DFT results

Q: What does harmonic transition-state theory on r2SCAN+rVV10//rev-vdW-DF2 give for the reaction AlH(N(CH3)2)2* → Al(N(CH3)2)2* + H* on Al/Ru-terminated RuAl(110) (remark: the same calculation in rev-vdW-DF2 missed its lab check on barriers; the slab's lower magnetic state isn't used)?
A: The log10 of the forward rate constant in s⁻¹ at 200 °C is 10.8, the log10 of the forward rate constant in s⁻¹ at 300 °C is 11.2, the log10 of the forward rate constant in s⁻¹ at 400 °C is 11.6 and the log10 of the probability of reaction per surface impingement from the gas at 300 °C is 0.0.